Calculated properties

Cr2 O5 Sr2 [Pmmm], (001)-layered antiferromagnetic order by PBEsol+U+SOC → maximum absolute local orbital moment 0.068 Bohr magnetons